First-principles data

We ran DFT-r2SCAN on the (110) surface of cubic BaAgAlH6 [F-43m] (10.8 Å thick layer) and found that its ionization energy is 4.63 eV. When the (100) surface of tetragonal Sr2MnTeO6 [I4/m] (11.2 Å thick layer) is calculated with optPBE-vdW (remark: not the ground state), the ionization energy is 5.00 eV. When the (100) surface of ScSeS [P-1] (11.2 Å film) is calculated with HSE12, the ionization energy is 5.21 eV. When the (11-20) surface of BeHgS2 [R3m] (7.5 Å film) is calculated with DFT-r2SCAN, the ionization energy is 6.12 eV. We ran DFT-HSE06 on the (010) surface of monoclinic In2B2As3Sb [Cm] (3.7 Å thick layer) and found that its ionization energy is 5.32 eV. When the (11-20) surface of trigonal AlGeO3 [P-31m] (4.8 Å thick layer) is calculated with r2SCAN+D3(BJ)-ATM, the ionization energy is 7.65 eV. We ran DFT-r2SCAN on the (110) surface of orthorhombic CsPSSe2 [Immm] (5.7 Å thick layer) and found that its ionization energy is 5.16 eV. When the (110) surface of monoclinic RuFeP4 [P2/m] (9.7 Å thick layer) is calculated with DFT-HSE06, the ionization energy is 5.10 eV. When the (11-20) surface of rhombohedral BaTiF6 [R-3m] (7.4 Å thick layer) is calculated with DFT-HSE06, the ionization energy is 10.82 eV. We ran optB88-vdW on the (010) surface of α-Rb2Te (11.0 Å thick layer) and found that its ionization energy is 3.40 eV. Experiment gives Rb2Te (phase not stated) an ionisation energy of 3.7 eV (photoemission threshold). We ran DFT-PBEsol on a thin film exposing the (100) face of Zn2Ge3O8 (with a thickness of about 10 Å, orientation given in the ordered crystal's own axes) and found that its ionization energy is 6.61 eV. We ran HSE12 on the (010) surface of monoclinic In2AlP3 [Cm] (6.1 Å thick layer) and found that its ionization energy is 5.95 eV. We ran AM05 on the (110) surface of cubic Rb3Bi [Fm-3m] (12.6 Å thick layer) and found that its ionization energy is 1.51 eV. When the (11-20) surface of rhombohedral BaSrPBr [R3m] (4.5 Å thick layer) is calculated with DFT-r2SCAN, the ionization energy is 3.28 eV. We ran DFT-r2SCAN on the (110) surface of orthorhombic KSrBr3 [Cmcm] (12.6 Å thick layer) and found that its ionization energy is 6.67 eV. When the (010) surface of Ag2PdF4 [P21/c] (8.7 Å film) is calculated with DFT-HSE06, the ionization energy is 7.14 eV. When a 2D form of orthorhombic MnTeMoO6 [P21212] (2-layer) is calculated with DFT-HSE06 (remark: not the ground state), the ionization energy is 7.53 eV. When the (010) surface of orthorhombic Li2O [Pnma] (7.7 Å thick layer) is calculated with HSE12s, the ionization energy is 4.99 eV. We ran DFT-PBEsol on the (11-20) surface of lithium niobate-type MgTiO3 (7.6 Å thick layer) and found that its ionization energy is 6.97 eV. When the (001) surface of tetragonal BeP2 [P41212] (4.2 Å thick layer) is calculated with HSEsol, the ionization energy is 5.92 eV. We ran TASK on the (001) surface of monoclinic FrGaS2 [C2/c] (10.9 Å thick layer) and found that its ionization energy is 5.40 eV. When the (0001) surface of tysonite-type BiF3 (10.7 Å thick layer) is calculated with DFT (LDA), the ionization energy is 8.70 eV. We ran DFT-PBEsol on the (010) surface of Bi3PS3 [P21/m] (8.1 Å film) and found that its ionization energy is 4.97 eV. We ran HISS on the (001) surface of orthorhombic Sc2Te3 [Fddd] (12.2 Å thick layer) and found that its ionization energy is 5.61 eV.